First-principles data

According to ωB97M-V/SMD//B3LYP-D4, the aqueous cleavage of the Si-O bond of Si(OH)3-OSiH3 (a cluster model of SiO2) by water (helped by acetic acid) (1 M etchant, 3 more waters treated explicitly, associative channel) (remark: this method missed its lab check) has an electronic energy of the third intermediate (an adduct) with respect to the isolated reactants of 0.5 kJ mol⁻¹, an E_elec rel. to isolated reactants (TS4, Si-O breaking) of 9.1 kJ mol⁻¹ and an electronic energy of the product complex relative to the isolated reactants of -38.4 kJ mol⁻¹. According to ωB97M-V/SMD//B3LYP-D4, the aqueous cleavage of the Si-N bond of Si(NH2)3-NHSi(NH2)3 (a cluster model of silicon nitride) by water (helped by H3PO4) (3 further explicit waters, etchant at 1 mol/L, associative path) (remark: this method missed its lab check) has an electronic energy of the third intermediate (an adduct) with respect to the isolated reactants of -148.3 kJ mol⁻¹, an E_elec rel. to isolated reactants (TS4, Si-N breaking) of -121.1 kJ mol⁻¹ and an electronic energy of the product complex relative to the isolated reactants of -203.6 kJ mol⁻¹. According to ωB97M-V/SMD//B3LYP-D4, the aqueous cleavage of the Ge-N bond of Ge(OH)3-NHGe(OH)3 (a cluster model of the oxidised surface of a nitride of Ge) by F⁻ (3 further explicit waters, etchant at 1 mol/L, associative path) (remark: this method missed its lab check) has an electronic energy of the third intermediate (an adduct) with respect to the isolated reactants of -62.4 kJ mol⁻¹, an E_elec rel. to isolated reactants (TS4, Ge-N breaking) of -47.4 kJ mol⁻¹ and an electronic energy of the product complex relative to the isolated reactants of -100.2 kJ mol⁻¹. At the ωB97M-V/SMD//B3LYP-D4 level, the aqueous cleavage of the Si-N bond of Si(NH2)F2-NH2 (a cluster model of silicon nitride) by HF2⁻ (3 further explicit waters, etchant at 1 mol/L, associative path) (remark: this method missed its lab check) shows an electronic energy of the third intermediate (an adduct) with respect to the isolated reactants of -134.5 kJ mol⁻¹, an E_elec rel. to isolated reactants (TS4, Si-N breaking) of -87.8 kJ mol⁻¹ and an electronic energy of the product complex relative to the isolated reactants of -187.6 kJ mol⁻¹. According to ωB97M-V/SMD//B3LYP-D4, H₂SO₄-promoted Si–N hydrolysis of the silicon nitride model cluster Si(NHSiH₃)₂(OH)-NHSiH₃ in water (1 M pre-complexed etchant, +3 explicit H2O, associative route) (remark: this method missed its lab check) has an electronic energy of the third intermediate (an adduct) with respect to the isolated reactants of -82.4 kJ mol⁻¹, an E_elec rel. to isolated reactants (TS4, Si-N breaking) of -63.2 kJ mol⁻¹ and an electronic energy of the product complex relative to the isolated reactants of -106.8 kJ mol⁻¹. At the ωB97M-V/SMD//B3LYP-D4 level, the aqueous cleavage of the Si-N bond of Si(NHSiH3)2F-NHSiH3 (a cluster model of silicon nitride) by HF with HCl (3 further explicit waters, etchant at 1 mol/L, its parts already together, associative path) (remark: this method missed its lab check) shows an electronic energy of the third intermediate (an adduct) with respect to the isolated reactants of -148.3 kJ mol⁻¹, an electronic energy change from the separated reactants to the fourth transition state (transfer of hydrogen) of -124.3 kJ mol⁻¹, an IM4 adduct electronic energy relative to the sum of the isolated reactant energies of -129.2 kJ mol⁻¹, an electronic energy of the fifth transition state relative to the separated reactants (2 H transfers) of -111.4 kJ/mol, a ΔEel(INT5, adduct) vs. separated reactants of -180.8 kJ mol⁻¹ and an electronic energy of the sixth transition state relative to the separated reactants (Si-N breaks) of -118.4 kJ/mol. According to ωB97M-V/SMD//B3LYP-D4, the breaking of the In-O bond in a cluster model of In₂O₃, In(OH)₂(H₂O)-OIn(OH)₂(H₂O), on reaction with H₃PO₄ in the aqueous phase (3 extra explicit H2O, [etchant] = 1 M, incoming ligand coordinates to the metal first) (remark: this method missed its lab check; includes the metal's uptake of water; the metal may hold too few waters; forms with a further bridge, which can be much lower, were left out) has an electronic energy of the third intermediate relative to the separated reactants (with the bond whole and a new group other than water on the metal) of -187.8 kJ/mol, an E_elec rel. to isolated reactants (TS4, In-O breaking) of -157.0 kJ mol⁻¹ and an electronic energy of the product complex relative to the isolated reactants of -163.1 kJ mol⁻¹. According to ωB97M-V/SMD//B3LYP-D4, the aqueous cleavage of the Si-N bond of SiF3-NHSiH3 (a cluster model of silicon nitride) by HF (3 further explicit waters, etchant at 1 mol/L, associative path) (remark: this method missed its lab check) has an electronic energy of the third intermediate (an adduct) with respect to the isolated reactants of -125.3 kJ mol⁻¹, an electronic energy of the fourth transition state relative to the separated reactants (Si-N breaks and H transfer) of -63.7 kJ/mol and an electronic energy of the product complex relative to the isolated reactants of -126.8 kJ mol⁻¹. At the ωB97M-V/SMD//B3LYP-D4 level, the aqueous cleavage of the Si-N bond of SiH2(NH2)-NHSiH3 (a cluster model of hydrogen-rich nitride or polysilazane) by F⁻ (1 M etchant, 3 more waters treated explicitly, associative channel) (remark: this method missed its lab check) shows an electronic energy of the third intermediate (an adduct) with respect to the isolated reactants of -57.8 kJ mol⁻¹, an electronic energy change from the separated reactants to the fourth transition state (transfer of hydrogen) of -29.4 kJ mol⁻¹, an IM4 adduct electronic energy relative to the sum of the isolated reactant energies of -40.2 kJ mol⁻¹, an Eel(TS5, Si–N cleavage) − Eel(separated reactants) of -31.5 kJ mol⁻¹ and an electronic energy of the product complex relative to the isolated reactants of -71.4 kJ mol⁻¹. According to ωB97M-V/SMD//B3LYP-D4, SiGe oxide etching by aqueous HF plus H₃O⁺ (cluster SiF₃-OGe(OH)₃, Si-O bond broken) (1 M pre-complexed etchant, +3 explicit H2O, associative route) (remark: this method missed its lab check) has an electronic energy of the third intermediate (an adduct) with respect to the isolated reactants of -82.0 kJ mol⁻¹, an E_elec rel. to isolated reactants (TS4, Si-O breaking) of -57.7 kJ mol⁻¹ and an electronic energy of the product complex relative to the isolated reactants of -63.0 kJ mol⁻¹. At the ωB97M-V/SMD//B3LYP-D4 level, the aqueous cleavage of the Si-N bond of Si(NH2)F2-N(SiH3)2 (a cluster model of silicon nitride) by water (3 further explicit waters, in pure water, associative path) (remark: this method missed its lab check) shows an electronic energy of the third intermediate (an adduct) with respect to the isolated reactants of -80.0 kJ mol⁻¹, an electronic energy of the fourth transition state relative to the separated reactants (3 H transfers) of -32.4 kJ/mol, an IM4 adduct electronic energy relative to the sum of the isolated reactant energies of -96.0 kJ mol⁻¹, an Eel(TS5, Si–N cleavage) − Eel(separated reactants) of -84.9 kJ mol⁻¹ and an electronic energy of the product complex relative to the isolated reactants of -118.4 kJ mol⁻¹. At the ωB97M-V/SMD//B3LYP-D4 level, the cleavage of the Si–O bond by HF in water for the SiF₃-OGe(OH)₃ cluster model of oxidized SiGe (1 M etchant, 3 more waters treated explicitly, associative channel) (remark: this method missed its lab check) shows an electronic energy of the third intermediate (an adduct) with respect to the isolated reactants of -83.5 kJ mol⁻¹, an electronic energy change from the separated reactants to the fourth transition state (transfer of hydrogen) of -58.6 kJ mol⁻¹, an IM4 adduct electronic energy relative to the sum of the isolated reactant energies of -57.7 kJ mol⁻¹, an Eel(TS5, Si–O cleavage) − Eel(separated reactants) of -56.0 kJ mol⁻¹ and an electronic energy of the product complex relative to the isolated reactants of -72.5 kJ mol⁻¹. According to ωB97M-V/SMD//B3LYP-D4, the aqueous-phase attack of the OH⁻ ion that cleaves the Si–N bond of Si(OH)₃-NH₂ (a cluster representing silicon nitride) (1 further explicit water, etchant at 1 mol/L, associative path) (remark: this method missed its lab check; with so few waters the separated reactants lie too high, so the etchant seems too reactive) has an electronic energy of the third intermediate (an adduct) with respect to the isolated reactants of -73.4 kJ mol⁻¹, an E_elec rel. to isolated reactants (TS4, Si-N breaking) of -68.1 kJ mol⁻¹ and an electronic energy of the product complex relative to the isolated reactants of -118.9 kJ mol⁻¹. According to ωB97M-V/SMD//B3LYP-D4, the breaking of the Si-Sn bond in a cluster model of SiGeSn, SiH₂(OH)-SnH₃, on reaction with HF in the aqueous phase (1 M etchant, 3 more waters treated explicitly, associative channel) (remark: this method missed its lab check) has an electronic energy of the third intermediate relative to the separated reactants (with the bond broken and a new group on the center) of -35.5 kJ/mol, an electronic energy change from the separated reactants to the fourth transition state (transfer of hydrogen) of -16.8 kJ mol⁻¹ and an electronic energy of the product complex relative to the isolated reactants of -126.1 kJ mol⁻¹. At the ωB97M-V/SMD//B3LYP-D4 level, H₃O⁺-assisted cleavage of the Si–O bond by HF in water for the SiF₃-OSi(OH)F₂ cluster model of SiO₂ (1 M pre-complexed etchant, +3 explicit H2O, associative route) (remark: this method missed its lab check) shows an electronic energy of the third intermediate (an adduct) with respect to the isolated reactants of -58.6 kJ mol⁻¹, an E_elec rel. to isolated reactants (TS4, Si-O breaking) of -50.3 kJ mol⁻¹ and an electronic energy of the product complex relative to the isolated reactants of -50.0 kJ mol⁻¹. At the ωB97M-V/SMD//B3LYP-D4 level, HF₂⁻-mediated Ta–O bond breaking with NH₄⁺ participation in the Ta₂O₅ model compound TaO(OH)₂-OTaO(OH)₂ in water (reactants plus 3 explicit H2O, preformed etchant complex conc. 1 M, incoming group attaches to the metal first) (remark: this method missed its lab check; includes the metal's uptake of water; the metal may hold too few waters; forms with a further bridge, which can be much lower, were left out) shows an electronic energy of the third intermediate relative to the separated reactants (with the bond whole and a new group other than water on the metal) of -216.7 kJ/mol and an electronic energy of the product complex relative to the isolated reactants of -173.3 kJ mol⁻¹. According to ωB97M-V/SMD//B3LYP-D4, the aqueous cleavage of the Al-O bond of Al(OH)2(H2O)-OSi(OH)3 (a cluster model of a silicate of Al) by oxalic acid (3 extra explicit H2O, [etchant] = 1 M, incoming ligand coordinates to the metal first) (remark: this method missed its lab check; includes the metal's uptake of water; the metal may hold too few waters; forms with a further bridge, which can be much lower, were left out) has an electronic energy of the third intermediate relative to the separated reactants (with the bond whole and a new group other than water on the metal) of -135.7 kJ/mol, an E_elec rel. to isolated reactants (TS4, Al-O breaking) of -115.7 kJ mol⁻¹ and an electronic energy of the product complex relative to the isolated reactants of -130.0 kJ mol⁻¹. At the ωB97M-V/SMD//B3LYP-D4 level, H₃O⁺-assisted cleavage of the Si–N bond by HF in water for the Si(NH₂)₃-NHSi(CH₃)₃ cluster model of SiCN (1 M pre-complexed etchant, +3 explicit H2O, associative route) (remark: this method missed its lab check) shows an electronic energy of the third intermediate (an adduct) with respect to the isolated reactants of -250.4 kJ mol⁻¹, an electronic energy change from the separated reactants to the fourth transition state (transfer of hydrogen) of -220.0 kJ mol⁻¹, an IM4 adduct electronic energy relative to the sum of the isolated reactant energies of -234.4 kJ mol⁻¹, an electronic energy of the fifth transition state relative to the separated reactants (H transfer) of -206.0 kJ/mol, a ΔEel(INT5, adduct) vs. separated reactants of -235.6 kJ mol⁻¹ and an electronic energy of the sixth transition state relative to the separated reactants (Si-N breaks) of -195.6 kJ/mol. At the ωB97M-V/SMD//B3LYP-D4 level, the H₃PO₄-promoted hydrolytic cleavage of the Si(OH)₂-NH bond (Si–N) in cyclic Si(OH)₂NH(SiH₂NH)₂ (a cluster model for silicon nitride) in water (1 M etchant, 3 more waters treated explicitly, associative channel) (remark: this method missed its lab check) shows an electronic energy of the third intermediate (an adduct) with respect to the isolated reactants of -62.8 kJ mol⁻¹, an E_elec rel. to isolated reactants (TS4, Si-N breaking) of -49.9 kJ mol⁻¹ and an electronic energy of the product complex relative to the isolated reactants of -108.8 kJ mol⁻¹. At the ωB97M-V/SMD//B3LYP-D4 level, the aqueous cleavage of the Si-O bond of SiF3-OAs(OH)2 (a cluster model of arsenic-doped oxide) by F⁻ (1 M etchant, 3 more waters treated explicitly, associative channel) (remark: this method missed its lab check) shows an electronic energy of the third intermediate (an adduct) with respect to the isolated reactants of -97.4 kJ mol⁻¹, an E_elec rel. to isolated reactants (TS4, Si-O breaking) of -92.1 kJ mol⁻¹ and an electronic energy of the product complex relative to the isolated reactants of -106.4 kJ mol⁻¹. At the ωB97M-V/SMD//B3LYP-D4 level, Si-O bond breaking by H2O in the water-solvated Si(OSiH₃)(OH)₂-OSiH₃ cluster model of SiO₂ (3 additional explicit water molecules, pure water, associative mechanism) (remark: this method missed its lab check) shows an electronic energy of the third intermediate (an adduct) with respect to the isolated reactants of 13.1 kJ mol⁻¹, an E_elec rel. to isolated reactants (TS4, Si-O breaking) of 16.7 kJ mol⁻¹ and an electronic energy of the product complex relative to the isolated reactants of -26.8 kJ mol⁻¹. According to ωB97M-V/SMD//B3LYP-D4, the aqueous cleavage of the Ge-O bond of Ge(OH)2F-OSiH3 (a cluster model of SiGe's oxide) by HF2⁻ (3 further explicit waters, etchant at 1 mol/L, associative path) (remark: this method missed its lab check) has an electronic energy of the third intermediate (an adduct) with respect to the isolated reactants of -94.0 kJ mol⁻¹, an E_elec rel. to isolated reactants (TS4, Ge-O breaking) of -79.3 kJ mol⁻¹ and an electronic energy of the product complex relative to the isolated reactants of -95.1 kJ mol⁻¹. According to ωB97M-V/SMD//B3LYP-D4, H₂SO₄-mediated Si–N bond cleavage in the Si(NH₂)₃-NHSiH₃ cluster model of SiN_x in water (1 M pre-complexed etchant, +3 explicit H2O, associative route) (remark: this method missed its lab check) has an electronic energy of the third intermediate (an adduct) with respect to the isolated reactants of -192.4 kJ mol⁻¹, an electronic energy of the fourth transition state relative to the separated reactants (Si-O forms) of -160.5 kJ/mol, an IM4 adduct electronic energy relative to the sum of the isolated reactant energies of -219.9 kJ mol⁻¹, an electronic energy of the fifth transition state relative to the separated reactants (H transfer) of -166.4 kJ/mol, a ΔEel(INT5, adduct) vs. separated reactants of -168.5 kJ mol⁻¹ and an electronic energy of the sixth transition state relative to the separated reactants (H transfer) of -160.4 kJ/mol. According to ωB97M-V/SMD//B3LYP-D4, the aqueous cleavage of the Si-H bond of Si(SiH3)(NH2)(OH)-H (a cluster model of silicon with nitrogen) by F⁻ (1 M etchant, 3 more waters treated explicitly, associative channel) (remark: this method missed its lab check) has an electronic energy of the third intermediate (an adduct) with respect to the isolated reactants of -62.1 kJ mol⁻¹, an E_elec rel. to isolated reactants (TS4, Si-H breaking) of -5.9 kJ mol⁻¹, an electronic energy of the fourth intermediate relative to the separated reactants (with the bond broken and a new group on the center) of -38.9 kJ/mol, an electronic energy of the fifth transition state relative to the separated reactants (H transfer) of -24.1 kJ/mol and an electronic energy of the product complex relative to the isolated reactants of -108.9 kJ mol⁻¹. At the ωB97M-V/SMD//B3LYP-D4 level, the aqueous cleavage of the Si-O bond of SiF3-OSiH3 (a cluster model of SiO2) by water (helped by NH4⁺) (1 M etchant, 3 more waters treated explicitly, associative channel) (remark: this method missed its lab check) shows an electronic energy of the third intermediate (an adduct) with respect to the isolated reactants of -27.9 kJ mol⁻¹, an E_elec rel. to isolated reactants (TS4, Si-O breaking) of -24.6 kJ mol⁻¹ and an electronic energy of the product complex relative to the isolated reactants of -28.5 kJ mol⁻¹. At the ωB97M-V/SMD//B3LYP-D4 level, SiO₂ etching in water (cluster SiF₃-OSi(OH)₃, Si-O bond broken by 2 HF) (1 M pre-complexed etchant, +3 explicit H2O, associative route) (remark: this method missed its lab check) shows an electronic energy of the third intermediate (an adduct) with respect to the isolated reactants of -100.1 kJ mol⁻¹, an E_elec rel. to isolated reactants (TS4, Si-O breaking) of -81.7 kJ mol⁻¹ and an electronic energy of the product complex relative to the isolated reactants of -91.1 kJ mol⁻¹. At the ωB97M-V/SMD//B3LYP-D4 level, the aqueous cleavage of the Si-N bond of Si(SiH3)(NH2)2-NHSiH3 (a cluster model of silicon-rich nitride) by water (helped by H3PO4) (1 M etchant, 3 more waters treated explicitly, associative channel) (remark: this method missed its lab check) shows an electronic energy of the third intermediate (an adduct) with respect to the isolated reactants of -108.1 kJ mol⁻¹, an electronic energy change from the separated reactants to the fourth transition state (transfer of hydrogen) of -100.2 kJ mol⁻¹, an IM4 adduct electronic energy relative to the sum of the isolated reactant energies of -120.9 kJ mol⁻¹, an Eel(TS5, Si–N cleavage) − Eel(separated reactants) of -91.3 kJ mol⁻¹ and an electronic energy of the product complex relative to the isolated reactants of -159.3 kJ mol⁻¹. At the ωB97M-V/SMD//B3LYP-D4 level, Si–O bond cleavage in SiF₃-OSi(OH)₂F (a cluster model of SiO₂) by HF₂⁻ in aqueous solution (1 M etchant, 3 more waters treated explicitly, associative channel) (remark: this method missed its lab check) shows an electronic energy of the third intermediate (an adduct) with respect to the isolated reactants of -133.2 kJ mol⁻¹, an E_elec rel. to isolated reactants (TS4, Si-O breaking) of -118.4 kJ mol⁻¹ and an electronic energy of the product complex relative to the isolated reactants of -148.3 kJ mol⁻¹. At the ωB97M-V/SMD//B3LYP-D4 level, the aqueous cleavage of the Si-O bond of Si(OSiH3)F2-OSiH3 (a cluster model of SiO2) by water (helped by NH4⁺) (3 further explicit waters, etchant at 1 mol/L, associative path) (remark: this method missed its lab check) shows an electronic energy of the third intermediate (an adduct) with respect to the isolated reactants of -23.7 kJ mol⁻¹, an IM4 adduct electronic energy relative to the sum of the isolated reactant energies of -21.9 kJ mol⁻¹, an E_elec rel. to isolated reactants (TS4, Si-O breaking) of -15.8 kJ mol⁻¹ and an electronic energy of the product complex relative to the isolated reactants of -30.6 kJ mol⁻¹. At the ωB97M-V/SMD//B3LYP-D4 level, the aqueous cleavage of the Si-N bond of SiF3-NHSiH3 (a cluster model of silicon nitride) by water (helped by H2PO4⁻) (3 further explicit waters, etchant at 1 mol/L, associative path) (remark: this method missed its lab check) shows an electronic energy of the third intermediate (an adduct) with respect to the isolated reactants of -105.3 kJ mol⁻¹, an electronic energy change from the separated reactants to the fourth transition state (transfer of hydrogen) of -100.6 kJ mol⁻¹, an IM4 adduct electronic energy relative to the sum of the isolated reactant energies of -118.4 kJ mol⁻¹, an Eel(TS5, Si–O cleavage) − Eel(separated reactants) of -59.9 kJ mol⁻¹, a ΔEel(INT5, adduct) vs. separated reactants of -82.3 kJ mol⁻¹ and an electronic energy of the sixth transition state relative to the separated reactants (Si-O forms) of -69.6 kJ/mol. According to ωB97M-V/SMD//B3LYP-D4, H₃PO₄-promoted Si–N hydrolysis of the silicon nitride model cluster Si(NH₂)F₂-NHSiH₃ in water (1 M etchant, 3 more waters treated explicitly, associative channel) (remark: this method missed its lab check) has an electronic energy of the third intermediate (an adduct) with respect to the isolated reactants of -138.1 kJ mol⁻¹, an electronic energy change from the separated reactants to the fourth transition state (transfer of hydrogen) of -135.4 kJ mol⁻¹, an IM4 adduct electronic energy relative to the sum of the isolated reactant energies of -150.5 kJ mol⁻¹, an Eel(TS5, Si–O cleavage) − Eel(separated reactants) of -82.8 kJ mol⁻¹, a ΔEel(INT5, adduct) vs. separated reactants of -112.6 kJ mol⁻¹ and an electronic energy of the sixth transition state relative to the separated reactants (Si-O forms) of -87.3 kJ/mol. According to ωB97M-V/SMD//B3LYP-D4, Si–O bond scission in aqueous Si(OH)₃-OSiH₃, a molecular model of SiO₂, by H2O with the aid of HF (1 M etchant, 3 more waters treated explicitly, associative channel) (remark: this method missed its lab check) has an electronic energy of the third intermediate (an adduct) with respect to the isolated reactants of 6.1 kJ mol⁻¹, an E_elec rel. to isolated reactants (TS4, Si-O breaking) of 7.1 kJ mol⁻¹ and an electronic energy of the product complex relative to the isolated reactants of -35.1 kJ mol⁻¹.